{"formula": "β-PaH3", "xc": "r²SCAN", "average QTAIM charge of Pa [e]": 1.85, "average QTAIM charge of H [e]": -0.62}
{"formula": "Sc8RuIr2", "sg": "C2/m", "xc": "r²SCAN", "average QTAIM charge of Sc [e]": 1.34, "average QTAIM charge of Ru [e]": -3.69, "average QTAIM charge of Ir [e]": -3.51}
{"formula": "Na2Sr3NpO6", "sg": "C2/m", "xc": "r²SCAN+U", "average QTAIM charge of Na [e]": 0.86, "average QTAIM charge of Sr [e]": 1.53, "average QTAIM charge of Np [e]": 2.41, "average QTAIM charge of O [e]": -1.45}
{"formula": "Cs2Au2TiTe4", "sg": "C222", "xc": "r²SCAN+rVV10", "average QTAIM charge of Cs [e]": 0.77, "average QTAIM charge of Au [e]": -0.36, "average QTAIM charge of Ti [e]": 1.48, "average QTAIM charge of Te [e]": -0.57}